First-principles data

tetragonal BaO2 (space group I4/mmm); r²SCANh; computed least direct gap 3.50 eV; computed band gap with spin-orbit coupling 3.49 eV; density 5.68 g/cm³; energy above competing phases -194 meV/atom; vs measured: density 5.43 g/cm³ (tetragonal)
monoclinic Ag2NiF4 (space group P2_1/c, No. 14); r2SCAN meta-GGA; net magnetic moment 0.00 μB/atom